Task: estimate the HSE06 ΔSCF on r2SCAN geometries result for a substitutional Nb impurity at the Zr site next to a substitutional Sc impurity at the Zr site (Nb_Zr–Sc_Zr) in monoclinic zirconia (charge 0, atom: Sc with 7 O at 2.06 to 2.28 Å, part of the defect) (remark: such values missed their lab check, which had only other elements).
Answer: core-level Sc 2p binding-energy shift (relative to Sc on Zr's site at charge -1) 0.31 eV

Task: estimate the DFT-PBEsol result for the band of the C-C stretch of CH3 bonded to C (mixed with the rock of CH3 bonded to C; N-C stretch of CH2 bonded to C and N; the lower in wavenumber of 2 such; 3 modes per cell) at the reacting site after the step Ge-H* + Hf(NEtMe)4 → Ge-Hf(NEtMe)3* + HNEtMe on H/Ge(100)-(2×1) at 1 ML coverage (one H on each dimerized Ge) (lateral cell size 1.3 nm²) (remark: the product may have lower forms).
Answer: harmonic wavenumber (intensity-weighted mean) 878 cm-1

Task: estimate the r2SCAN+rVV10 result for one Ar atom in As2Se3 (amorphous) (at one cell's bottleneck, in a ring of 6 As and 5 Se atoms, centred 2.1 Å from the nearest atom of the undisturbed glass, closest contact Ar to As 3.09 Å, at the transition state) (remark: a learned potential made the glass; the top is approximate, as no saddle converged).
Answer: Bader charge of Ar -0.05 e, largest displacement of an atom of the glass 1.03 Å and strain energy of the glass 0.65 eV

Task: estimate the DFT-r2SCAN result for a substitutional Rh impurity at the Si site (Rh_Si) in WSi2 (tungsten disilicide) (I4/mmm, No. 139) (remark: not checked against measurements; may not be converged with the cell's size).
Answer: solution energy (against bulk Rh and bulk Si) 2.25 eV